Computed values

Crystal; Symmetry; Functional; Bulk elastic modulus [GPa]
BaCu9Ga4; I4/mcm; r2SCAN meta-GGA; 107